According to RPBE//rev-vdW-DF2, Ru(C2H5)Cl(CO)3* → Ru(C2H4)Cl(CO)3* + H* on Ru(0001) (remark: a ligand is bound by another atom than usual; further bonds break past the saddle) has an activation barrier from the adsorbed reactant of 1.34 eV.

According to r2SCAN+rVV10//rev-vdW-DF2, the reaction Al(CH3CH(CH2)CH3)3Cl* → Al(CH3CH(CH2)CH3)2Cl* + CH3CH(CH2)CH3* on Al/Co-terminated CoAl(110) (remark: the same calculation in rev-vdW-DF2 missed its lab check; an earlier saddle may be higher; the slab's lower magnetic state isn't used) has an activation barrier from the adsorbed reactant of 0.45 eV.

According to RPBE//rev-vdW-DF2, the dissociation step *SiH2N(CH3)2 → *N(CH3)2 + *SiH2 on the (111) facet of Mo has an activation barrier from the adsorbed reactant of 0.49 eV.

According to rev-vdW-DF2, the surface reaction CH3Br(ads) → CH3(ads) + Br(ads) on C49-TiSi2(021) with Si termination (lattice parameters a < c < b) (remark: this method missed its lab check) has an activation barrier from the adsorbed reactant of 0.56 eV and an energy of the transition state relative to the gas-phase reactant of 0.17 eV.